At the DFT (r2SCAN) level, Zr3SnN (Cmcm, no. 63) shows an absorption cross section per particle volume (C_abs/V) for a small sphere immersed in water, 400 to 700 nm of 16 μm²/μm³ and an absorption cross section per particle volume (C_abs/V) for a small sphere immersed in water, 700 to 1350 nm of 5.7 μm²/μm³.